Computed values

Task: estimate the DFT (PBEsol) result for the (100) In2AsSe surface in P4/mmm, #123.
Answer: surface energy 0.49 J m⁻²

Task: estimate the r2SCANh result for Mg7CdZn24O32 in P1, #1.
Answer: magnetization M 0.00 μ_B/atom

Q: What does r2SCAN+rVV10 give for AgZn2GaSe4 in I-42m, #121?
A: The computed lowest direct bandgap is 1.29 eV.

Q: What does DFT (r2SCAN) give for wadsleyite-type Mn2GeO4?
A: The ΔEf is -1.91 eV atom⁻¹.

Q: What does r2SCAN+rVV10 give for BaTe2 in I4/mcm, #140?
A: The atomic volume is 38.6 Å³/atom.

Task: estimate the hybrid DFT (HSE06) result for KBi5Nb4O18 in Cm, #8.
Answer: computed VBM–CBM gap 4.25 eV

Task: estimate the an optimally tuned hybrid (PBE-based, with a spin-orbit correction) result for Ga2SeS in P-3m1, #164.
Answer: min. direct gap minus Eg (optimally tuned hybrid DFT) 0.10 eV

Q: What does r2SCAN+rVV10 give for layered perovskite K2ZnF4?
A: The shear elastic modulus is 24 GPa and the Young's modulus is 64 GPa.

Q: What does r2SCAN+rVV10, against HSE06's band edges give for interstitial Li in TiGeTe6 in C2/m?
A: The donor ionisation energy (EC − ED) is 0.04 eV, the acceptor ionization energy is 0.52 eV and the depth of the deepest CTL from the closest band edge is 0.04 eV.

Q: What does DFT (r2SCAN) give for Pd8Au2Al in C2/m, #12?
A: The magnetization M is 0.00 μ_B/atom.

Task: estimate the hybrid DFT (HSE06) result for Na3GaS3 in P21/c.
Answer: magnetization M 0.00 μ_B/atom

Task: estimate the DFT (r2SCAN) result for Zn15PdO12S4 in P1.
Answer: atomic volume 13.6 Å³/atom

Q: What does DFT (r2SCAN) give for Fe3CuN in Pm-3m, #221?
A: The lowest energy change on exchanging the positions of two dissimilar atoms is 0.14 eV.

Task: estimate the DFT (r2SCAN) result for the (31-1) surface of Hf2Nb2C3 in C2/m.
Answer: surface energy 2.10 J m⁻²

Task: estimate the the study of a defect in HSE06 (with r2SCAN's lattice and size correction) result for a Ga_Cd center in Mg5CdS6 in C2/m, #12.
Answer: donor level below the CBM (HSE06) 0.96 eV, HSE06 defect acceptor level above the VBM 2.12 eV and deepest defect level from the nearest band edge (HSE06) 0.96 eV

Q: What does DFT (r2SCAN) give for Nd2InTe in Cmcm?
A: The mass density is 6.98 g cm⁻³, the energy relative to the most stable decomposition products is -13 meV atom⁻¹ and the total DOS at the Fermi energy is 0.51 per eV per atom.